Computed values

Q: What does DFT-PBEsol give for monoclinic SnGe2Si3N8 (space group Cc)?
A: The CBM effective mass is 0.35 m_0.

Task: estimate the DFT-r2SCAN result for Pb substituting for Cu (site 2 of 2) in Cu2SnS3 (space group Cc) (1 in 12).
Answer: substitution energy 1.3 eV

Task: estimate the DFT-HSE06 result for the (010) surface of SrScCuTe3 (space group P21/m) (4.2 Å film).
Answer: calculated bandgap energy 2.8 eV

Task: estimate the PET-OMat-S (machine-learned potential) result for orthorhombic BaAg2GeS4(0 0 1) surface (space group I222) (11.9-Å-thick slab).
Answer: surface energy 0.2 J/m^2